DFT results

crystal	case	method	shortest adsorbate–surface Cl–W distance (Cl of the adsorbate, W of the surface) [Å]	shortest adsorbate–surface Hf–W distance (Hf of the adsorbate, W of the surface) [Å]	elevation of the precursor's Hf above the highest non-hydrogen atom of the undisturbed layer [Å]	sum of the Bader net atomic charges over the adsorbed molecule [e]
W (110), bare	HfCl4 adsorbed on a full inhibitor layer of trichloro(propyl)silane (bound by Si(nPr)Cl3 → SiC3H7* + 3 Cl*; 1.3 per nm²), less one molecule per cell,, surface cell area 1.48 nm²	r2SCAN+rVV10	2.52	2.68	-1.8	-0.70